DFT results

compound & space group & functional & remark & ΔE (vs. I4/mmm phase) [meV per atom] \\
\hline
PdCu3 & P63/mmc, hexagonal & HSE & doubtful: it includes the strain energy of another functional's geometry & -3.12 \\
BaMg2P2 & P-3m1, trigonal & GGA-PBEsol & - & -30.84 \\